loss of one H atom from adsorbed CH₃CH₂OH to the Mo(110) surface, leaving CH₂CH₂OH* and H*, at an oxygen precoverage of 10.7 atoms per nm², cell cross-section 1.12 nm^2 / optB88-vdW//rev-vdW-DF2 (remark: the same calculation in rev-vdW-DF2 missed its lab check on clean surfaces' barriers; the layer has a lower arrangement that the search missed; the layer rearranges into a higher form than its reference, and a lower one may exist; any barrier to entering the layer is left out) / apparent activation barrier, referenced to the gas-phase reactant -0.11 eV
the reaction RuF5* → RuF4* + F* on Ru(0001) precovered with 4.9 C2H5 per nm², 1.02 nm² cell / RPBE//rev-vdW-DF2 (remark: the layer has a lower arrangement that the search missed; the search may have missed a lower arrangement of the layer; any barrier to entering the layer is left out; further bonds break past the saddle) / apparent activation barrier, referenced to the gas-phase reactant -1.92 eV
the reaction CH3OH* → CH3* + OH* on Ir(211) precovered with 1.6 hfac per nm², 1.82 nm² cell, hfac: hexafluoroacetylacetonate / r2SCAN+rVV10//rev-vdW-DF2 (remark: the same calculation in rev-vdW-DF2 missed its lab check on clean surfaces' barriers; any barrier to entering the layer is left out) / apparent activation barrier, referenced to the gas-phase reactant -0.01 eV